Simulation summary

According to r2SCAN on HSE06 geometries, a missing In atom (v_In) in In1 P1 (charge -1, spin 1, about C2v symmetry, nucleus: P with 3 In at 2.52 to 2.53 Å, 3.99 Å from the atom with the most spin, mean of 2 alike) (remark: a lower, rearranged state exists; the ground state is unsure; the isotropic part lacks core polarization) has a ³¹P Fermi contact hyperfine constant of 74.5 MHz and a ³¹P anisotropic hyperfine coupling constant b (A∥ = a + 2b) of 8.30 MHz.
At the PBEsol on HSE06 geometries level, a Ga interstitial (Gaᵢ) in Ga1 P1 (charge +2, spin 1/2, about Td symmetry, nucleus: P with 5 Ga at 2.41 to 2.46 Å, 2.41 Å from the atom with the most spin, mean of 4 alike) (remark: the isotropic part lacks core polarization; in a test radical the isotropic part was over 25% off the all-electron value) shows a ³¹P Fermi contact hyperfine constant of 81.3 MHz and a ³¹P anisotropic hyperfine coupling constant b (A∥ = a + 2b) of 7.29 MHz.